DFT results

[PBEsol+SOC] EuHBr (P4/nmm), (100) surface, 4.1 Å film: highest spin magnetic moment among all atomic sites = 6.610 μ_B, largest single-atom μ_orb (magnitude) = 0.112 μ_B
[PBEsol] Nb2Si (101) surface (I4/mcm), 5.9 Å thick film: DOS within ~0.2 eV of E_F = 0.883 states/eV per atom
[PBEsol] Co3Cr (0001) surface (P63/mmc), 3.9 Å thick film (remark: doubtful): electron work function = 5.1 eV
[HISS] Mg3MoN4 (C2/m), (100) surface, 9.0 Å film: calculated E_g (direct) = 4.003 eV
[mBEEF] aluminum (Al) (P4132), (001) surface plane, 8.7 Å thick film (remark: doubtful: it includes the strain energy of another functional's geometry): surface energy γ = 0.9 J/m2; vs experimental value: Al (Fm-3m): mean surface energy = 1.1 J/m² (300 K, approximate)
[LDA] Ga5Sc4Ca (110) surface (P4/mmm), 9.5 Å thick film: DOS within ~0.2 eV of E_F = 0.659 states/eV per atom
[HSE12] GaInSe3 (P21/m), two-dimensional (2D) nanosheet, thickness of 3 layers (remark: doubtful): ionization potential (IP) = 6.3 eV
[GW (G₀W₀@r2SCAN)] CsHSe (100) surface (P21/m), 9.5 Å thick film (remark: doubtful): calculated band gap E_g = 5.4 eV
[PBEsol] MoMg3N3 (001) surface (Cmcm), 11.1 Å thick film: DOS within ~0.2 eV of E_F = 0.230 states/eV per atom
[HSE06] HgAg2SiSeTe3 (010) surface (Cm), 13.1 Å thick film: calculated band gap E_g = 1.5 eV
[r2SCAN] FeCr4Nb5 (110) surface (P4/mmm), 8.6 Å thick film: DOS within ~0.2 eV of E_F = 0.886 states/eV per atom, electron spin polarization in an energy window around E_F = -21.05 %, highest spin magnetic moment among all atomic sites = 2.873 μ_B
[r2SCAN] Cd2Pb4Se5Te (10-10) surface (P-3m1), 7.4 Å thick film: EA = 3.9 eV
[PBEsol] AlGaNP (Pmn21), neutral nitrogen self-interstitial (N_{i}), supercell size: 32 atoms: largest displacement magnitude among host-lattice atoms = 0.522 Å
[PBEsol] CaMg2Pd9 (P4/mmm), Au substituting for Pd (site 3 of 4), 1 in 18: DOS within ~0.4 eV of E_F = 0.800 states/eV per atom
[PBEsol] Al2CuAg2 (Imm2) (remark: without LO-TO splitting): highest Γ-point phonon frequency = 314 cm^-1
[HSE06] indium niobate (InNbO4) (C2/m), (001) surface plane, 13.3 Å thick film: EA = 4.9 eV
[MACE-MPA-0 (machine-learned potential)] K2O6ICl (Pm) (remark: doubtful: the cell and its end members may not have kept one structure): ΔH_mix relative to KO3Cl (P21/m) and KO3I (P21/m) = 7.017 meV per atom
[r2SCAN] ordered GaP0.75Sb0.25 (P3m1): lattice parameter along the a axis = 3.959 Å, unit-cell parameter c = 13.10 Å
[PBEsol] CdMg2O3 (P2/m): G_H = 83.12 GPa, Hill-averaged Young's modulus = 211.0 GPa, VRH Poisson's ratio = 0.269, longitudinal wave velocity of the polycrystalline aggregate = 7.002 km/s, aggregate shear-wave velocity V_S = 3.935 km/s, Debye temperature from elastic wave velocities = 590.2 K
[PBEsol] Ga4Fe4Y3 (I-42m): DOS within ~0.4 eV of E_F = 0.975 states/eV per atom, electron spin polarization in an energy window around E_F = -24.56 %, highest spin magnetic moment among all atomic sites = 1.089 μ_B
[GAM] TlO3Cl (R3m), (11-20) surface, 11.9 Å film: EA = 2.3 eV
[rVV10] molybdenum triselenide (MoSe3) (Cmcm): DOS within ~0.4 eV of E_F = 0.613 states/eV per atom, G_H = 20.59 GPa, Hill-averaged Young's modulus = 51.75 GPa, VRH Poisson's ratio = 0.257
[HSE06] In3Cu2RhMg3 (10-10) surface (P-62m), 6.6 Å thick film (remark: doubtful: it includes the strain energy of another functional's geometry): surface energy γ = 0.9 J/m2
[PBEsol] AlY3 (111) surface (Pm-3m), 5.4 Å thick film: surface energy γ = 1.1 J/m2